- thermal ALD of Rh on the Rh(100) surface from alternating pulses of [RhCl(CO)2]2 and H2O, doses: 10 Pa for 2 s then 100 Pa for 10 s, with 5 s purges: a mean-field microkinetic model on optB88-vdW//rev-vdW-DF2 (worse than guessing on published processes) (remark: this model missed its lab check; the model has no sink for the precursor's carbon, so any that stays limits growth; saturation is unsure, as dense layers rebuild the surface; no growth of Rh; that may be false, as this functional puts deposition too far uphill) net Rh atom uptake per ALD cycle at 100 °C 0.00 atoms/nm²
- the gas-phase protolysis Mo(NH2)2F4 + NH3 → Mo(NH2)3F3 + HF: ωB97M-V//ωB97X-D3(BJ) κ_Eckart (highest TS, 100 °C) 1, κ_Eckart (highest TS, 200 °C) 1, κ_Eckart (highest TS, 300 °C) 1, κ_Eckart (highest TS, 400 °C) 1